First-principles data

compound	space group	system	theory	result
Ca3Pb	Pm-3m	-1% biaxial strain in the (110) plane	DFT (PBEsol)	volume 30.6 Å³ per atom
Pb4SSe2Te	Cm	-	DFT (PBEsol)	lattice constant a 14.39 Å; lattice constant b 4.339 Å; lattice constant c 7.503 Å; density 8.248 g/cm³; mean distance to the nearest neighbour 3.020 Å; β of the conventional cell 99.92 °